Calculated properties

TiRhAl (P3m1) was studied in MACE-MPA-0 (machine-learned potential), where its G_H equals 30.81 GPa, its Hill-averaged Young's modulus equals 83.84 GPa, its stiffness matrix element C11 equals 155.8 GPa, its stiffness matrix element C12 equals 56.45 GPa, its stiffness matrix element C13 equals 66.26 GPa and its stiffness matrix element C33 equals 227.8 GPa.